Calculated properties

crystal & system & functional & remark & result \\
\hline
OH adsorbed on bare Al(111) & coverage 0.91 per nm², intact & RPBE & - & shortest bond from adsorbate O to surface Al 2.09 Å \\
AlH2(acac) adsorbed on Al-terminated θ-CuAl2(001) & acac: acetylacetonate & rev-vdW-DF2 & the surface itself rearranges & shortest O–Al bond length between adsorbate and surface 1.87 Å; shortest C–Al bond length between adsorbate and surface 2.11 Å; shortest H–Al bond length between adsorbate and surface 1.82 Å; maximum C–C bond distance in the adsorbate 1.52 Å; d$_{max}$(Al-O) within the adsorbate 1.84 Å; d$_{max}$(C-O) within the adsorbate 1.53 Å \\
CH$_3$OH adsorbed on the Al-terminated Al$_3$Ti(110) surface & - & rev-vdW-DF2 & - & shortest O–Al bond length between adsorbate and surface 2.05 Å; d$_{max}$(C-H) within the adsorbate 1.10 Å; C-O bond length of the adsorbed species 1.46 Å; O-H bond length of the adsorbed species 0.99 Å \\
AlMe2(OiPr) adsorbed on bare NiAl(110) & molecular adsorption, coverage 1.08 nm⁻² & vdW-DF2 & - & shortest bond from adsorbate O to surface Al 1.88 Å \\